First-principles data

Task: estimate the PBE0 result for manganocolumbite (MnNb2O6).
Answer: formation energy -2.7 eV/atom

Task: estimate the DFT (r2SCAN) result for A15 V3Ga (Pm-3n).
Answer: formation energy -0.2 eV/atom

Q: What does PBE+D3 give for wurtz-kesterite Li2ZnSnSe4?
A: The formation energy is -0.8 eV/atom.

Task: estimate the revPBE result for EuZnGeS4 (#70).
Answer: formation energy -0.9 eV/atom